Crystal & Space group & System & Theory & Result \\
\hline
rhombohedral Sn$_3$TeSe$_8$ & R$\bar{3}$m & +0.75% shear, axes [11$\bar{2}$0] and [0001] & r2SCAN+D3(BJ)-ATM & strain energy 0.033 meV per atom; σ$_{shear}$ 0.054 GPa \\
K2Ca2BiAs & P4mm & +1.5% biaxial strain in the (001) plane, other dimensions held & SevenNet-0 (machine-learned potential) & strain energy 2.141 meV per atom; average in-plane stress (σ$_{xx}$ + σ$_{yy}$)/2 (tensile > 0) 0.598 GPa \\
Li2BaMg2Si2 & R-3m & - & DFT-r2SCAN & average DOS within approximately ±0.2 eV of the Fermi level 0.070 states/eV per atom \\
SrBi2Se6 & P-31m & - & PBEsol+D3(BJ) & average DOS within approximately ±0.2 eV of the Fermi level 0.520 states/eV per atom \\